First-principles data

When monoclinic TaNb3N4 in Pm, no. 6 is calculated with AM05, the DOS within ~0.2 eV of EF is 0.297 states/eV per atom. When rhombohedral LaYAl2O6 in R32, no. 155 ((0001) biaxial strain, ε = -1.5%) is calculated with LAK, the average electron effective mass is 1.07 mₑ.